Calculated properties

Compound  Space group  Case  Method  E_vac − E_F [eV]
Au6PdMg2  C2/m  (010) facet, 7.9 Å film  HSE06  4.4
Sn2AsTe  R3m  (11-20) surface, 8.2 Å film  vdW-DF-cx  4.3